Simulation summary

ScAlCO (space group P6<sub>3</sub>mc, #186), temperature: 300, carriers: holes, doping: 19 / DFT-r2SCAN / theoretical energy gap E<sub>g</sub> of the underlying band structure 1.51 eV
ordered AgIn<sub>0.5</sub>Al<sub>0.5</sub>O<sub>2</sub> (space group P-3m1, #164), temperature: 300, carriers: electrons, doping: 19 / DFT-r2SCAN / theoretical energy gap E<sub>g</sub> of the underlying band structure 1.15 eV